Simulation summary

Q: What does PET-OMat-S (machine-learned potential) give for ruthenium boride (RuB) (Immm)?
A: The ΔE relative to P-6m2 is 12.94 meV atom⁻¹.

Task: estimate the rVV10 result for MoTaSSe3 (P3m1).
Answer: min. optical phonon freq. at Γ (imag. as negative) 19.75 cm^-1

Task: estimate the r2SCAN result for CaZrGeO5 (P-1).
Answer: static k value 16.0

Q: What does r2SCAN give for calcium ruthenium cobalt silicide (CaRuCoSi2) (I-4m2)?
A: The ΔH_f is -0.66 eV atom⁻¹.